tetragonal intermetallic MgPt4Pd4 in I4/mmm, no. 139 was studied in mBEEF, where its N(E) within ~0.4 eV of E_F equals 0.960 states/eV per atom.

Within r2SCAN meta-GGA, Ga4NP2Sb in P3m1 is found to have a N(E) within ~0.4 eV of E_F of 0.099 states/eV per atom.

Within HSE06 hybrid DFT, trigonal Sr3FeSn2O9 (strontium iron tin oxide) in P-3m1, no. 164 is found to have a N(E) within ~0.4 eV of E_F of 0.074 states/eV per atom, a spin polarization ratio near the Fermi energy of 99.88 % and a max. atomic spin moment m_s of 3.714 Bohr magnetons.

Within r²SCAN+SOC, W_V (site 1 of 2) in orthorhombic intermetallic TaV3Mo4 in Pmmm, no. 47 (1 in 12) is found to have a N(E) within ~0.4 eV of E_F of 0.752 states/eV per atom.

Within rVV10, Al_Sn (4-fold site) in orthorhombic SnS (tin sulfide) in Amm2, no. 38 (4.17% Al) is found to have a N(E) within ~0.4 eV of E_F of 0.127 states/eV per atom.

Within r2SCAN meta-GGA, a neutral Mo-on-Ga antisite in MoMnGaC in P63mc (32-atom cell) is found to have a N(E) within ~0.4 eV of E_F of 0.501 states/eV per atom, a spin polarization ratio near the Fermi energy of -2.49 %, a net magnetic moment of the simulation cell (spin only) of 19.06 Bohr magnetons and a max. atomic spin moment m_s of 2.699 Bohr magnetons.

Within r2SCAN meta-GGA, Cu_Ni (site 3 of 3) in orthorhombic intermetallic CoPdNi6 in Cmmm, no. 65 (1 in 24) is found to have a N(E) within ~0.4 eV of E_F of 1.026 states/eV per atom, a spin polarization ratio near the Fermi energy of -72.44 %, a net magnetic moment of the simulation cell (spin only) of 25.9 Bohr magnetons and a max. atomic spin moment m_s of 2.011 Bohr magnetons.

Neutral Zn_i in monoclinic intermetallic Zr4Zn2In5 in P2/m, no. 10 (33-atom cell) was studied in DFT (PBEsol), where its N(E) within ~0.4 eV of E_F equals 0.406 states/eV per atom.